crystal & symmetry & functional & formation energy [eV/atom] \\
\hline
LiMgBe3Al & R3m & DFT-r2SCAN & 0.06 \\